Calculated properties

β-Si3N4(10-10) with NH2 and NH coverages of 4.5 and 4.5 nm⁻², band of the symmetric N-H stretch of weakly hydrogen-bonded NH2 bonded to Si (one mode per cell) at the reacting site after the step N-H* + HfCl4 → N-HfCl3* + HCl, 1.3 nm² surface cell by r2SCAN+rVV10 (remark: such values missed their lab check in r2SCAN+rVV10; the product may have lower forms; rough for a hydrogen-bonded group) -> fundamental frequency in the Morse oscillator model 3270 cm⁻¹
2H-AlN, zinc–zinc complex (Zn(Al)–Zn(Al)), charge -1, spin 1/2, about Cs symmetry, nucleus: Al with 4 N at 1.87 to 1.91 Å, 4.36 Å from the atom with the most spin, mean of 2 alike by r2SCAN on HSE06 geometries (remark: the isotropic part lacks core polarization) -> ²⁷Al Fermi contact coupling A_iso -5.08 MHz, ²⁷Al dipolar hyperfine coupling b (A∥ = a_iso + 2b) 0.57 MHz
reaction Al(iPr-amd)* → Al* + iPr-amd* on Al-terminated Ni2Al3(10-11), iPr-amd: N,N'-diisopropylacetamidinate by harmonic transition-state theory on r2SCAN+rVV10//rev-vdW-DF2 (remark: the same calculation in rev-vdW-DF2 missed its lab check on barriers; DFT didn't follow the whole path) -> log10 of the rate constant of the forward reaction in s⁻¹ at 200 °C 3.2, log10 of the rate constant of the forward reaction in s⁻¹ at 300 °C 5.0, log10 of the rate constant of the forward reaction in s⁻¹ at 400 °C 6.3, log10 of the site-normalized backward rate constant in s⁻¹ at unit coverages, 300 °C -1.9
monoclinic (P21/c) ZrO2 with Y on 3.12% and Gd on 3.12% of cation sites and compensating vacancies on 1.56% of O sites, zero external stress, random alloy modelled by one Zr30YGdO63 SQS by HSE06 hybrid DFT (remark: not checked against measurements) -> orientationally averaged ε∞ 4.43
amorphous In-Ga-Zn-O (In:Ga:Zn = 1:4:1), O atom (neighbours Ga at 1.86 Å (which has 5 O), Ga at 1.88 Å (5 O), Ga at 1.91 Å (5 O)), non-defective cell, melt-quench realization 7, spectrum broadened by 1 eV, photon energies calibrated using the experimental ZnO peak by r2SCAN with half a core hole (remark: such values missed their lab check; a learned potential made the glass) -> O K-edge onset energy (σ = 0.25 Mb) 532.90 eV, spectral centroid Ec of the oxygen K-edge absorption in the range 528 to 548 eV 539.52 eV, energy of the sole O K-edge XANES peak 535.7 eV
cubic Y2O3 (space group Ia-3, No. 206), hydrogen–zirconium complex (H(i)–Zr(Y)), charge -1, spin 1/2, on the Y site with 6 O at a mean 2.28 Å, about C1 symmetry, nucleus: O with 1 Zr at 2.15 Å and 3 Y at 2.26 to 2.36 Å, 2.15 Å from the atom with the most spin by HSE06 hybrid DFT -> ¹⁷O Fermi contact term -7.70 MHz, anisotropic ¹⁷O hyperfine coupling constant b (A∥ = a + 2b) -3.84 MHz, quadrupolar coupling constant χ of oxygen-17 -0.77 MHz, ηQ 0.46, atomic spin population (Voronoi partitioning) 0.060 electrons, atomic s spin population ρs (PAW sphere) 0.001 electrons
zinc-blende AlSb, interstitial silver (Ag(i)) by r2SCAN+rVV10 (remark: this charge state isn't settled) -> nearest-neighbour distance dNN of Ag (neighbour: Al), charge 0 2.69 Å
amorphous indium gallium oxide with an atomic In:Ga ratio of 1:5, O atom (bonded to 1 In and 2 Ga; 3.69 Å from the defect) at interstitial H (charge -1; as a hydroxyl; nearest metals Ga at 2.6 Å, In at 2.7 Å, Ga at 2.8 Å, Ga at 2.9 Å and Ga at 3.2 Å) by r2SCAN meta-GGA (remark: such values missed their lab check; a learned potential made the glass; metals trap two of the electrons, and in HSE06 such forms are almost never as stable as charge +1; includes a lasting rearrangement of the glass) -> ¹⁷O quadrupolar coupling constant C_Q 5.82 MHz, asymmetry parameter η of the electric field gradient tensor 0.51
the gas-phase protolysis NbCl5 + HBr → NbBrCl4 + HCl by r2SCAN-D4//ωB97X-D3(BJ) (remark: the same calculation in ωB97M-V missed its lab check on activation energies) -> ΔH‡(298 K) relative to separated reactants on the singlet surface 7.2 kJ mol⁻¹
Si(111)–SiO2 interface, Si atom (bonded to 4 Si at 2.33 to 2.36 Å; 2.6 Å from the defect's centre; 7.9 Å into the Si from the other interface) at interstitial H (charge -1; 8.5 Å into the Si from the interface) in a stack by r2SCAN ΔSCF on HSE06 geometries (remark: atoms' shifts narrowly missed their lab check; one small model of the interface; the frozen core made Si's shifts 12% too large in test molecules) -> XPS binding-energy shift of Si 2p from the same atom's defect-free value -0.55 eV
rutile GeO2, lanthanum incorporated on the germanium sublattice (La(Ge)) by HSE06 hybrid DFT (remark: not checked against measurements) -> photoluminescence linewidth at 300 K for recombination of a conduction-band electron with the defect in charge state 0 0.81 eV
alpha-Al2O3 (space group R-3c), Tc on Al's site, net spin 2 μB at charge 0 and 1 μB at charge -1 by HSE06 hybrid DFT (remark: such barriers missed their lab check, and real ones can be far lower) -> classical activation energy for electron capture at charge 0, from the CC diagram 0.60 eV, Marcus electron-capture barrier, q = 0 0.58 eV
3C-SiC, boron–boron complex (B(Si)–B(C)), 3C polytype, charge -1, spin 1/2, about C3v symmetry, nucleus: Si with 4 C at 1.88 to 1.89 Å, 4.79 Å from the atom with the most spin, mean of 3 alike by HSE06 hybrid DFT -> atomic spin population (Voronoi partitioning) 0.003 electrons, l = 1 component of the spin population in the atom's PAW sphere 0.001 electrons, atomic d spin population ρd (PAW sphere) 0.001 electrons
gaseous SnCl3(acac), name: (acetylacetonato)trichlorotin by G0W0@ωB97X-D3(BJ)//ωB97X-D3(BJ) (remark: not checked against measurements) -> binding energy of occupied level 20, counted from the highest, with levels of like energy grouped 17.7 eV, binding energy of occupied level 21, counted from the highest, with levels of like energy grouped 19.7 eV, binding energy of occupied level 22, counted from the highest, with levels of like energy grouped 20.3 eV, binding energy of occupied level 23, counted from the highest, with levels of like energy grouped 23.6 eV, binding energy of occupied level 24, counted from the highest, with levels of like energy grouped 24.5 eV, binding energy of occupied level 25, counted from the highest, with levels of like energy grouped 24.5 eV
GaSb (space group F-43m), in biaxial tension in (100), equal strains in the plane, free along its normal by r2SCAN meta-GGA (remark: not checked against measurements) -> theoretical biaxial strength at the first true-stress peak 7.25 GPa, biaxial engineering strain ε_peak corresponding to the peak stress 16 %, ideal biaxial strength normalised to the biaxial modulus (σ_max/M) 0.080
cristobalite-like GeSe2 (space group I-42d, No. 122), interstitial chlorine (Cl(i)) by r2SCAN+rVV10 (remark: this charge state isn't settled) -> nearest-neighbour distance dNN of Cl (neighbour: Ge), charge -3 2.34 Å